Simulation summary

With PBE0-D3(BJ), we obtain for the gas-phase reaction CI4 → CI3 + I a r(C-I), leaving ligand, reactant geometry of 2.149 Å, a sum of Wiberg-Mayer bond orders to the leaving ligand of 0.97, a relaxed force constant of the breaking bond of 178 N/m, a Q_Bader(L), L = leaving ligand, reactant geometry of 0.16 e and an electronic bond dissociation energy without fragment relaxation of 207 kJ mol⁻¹.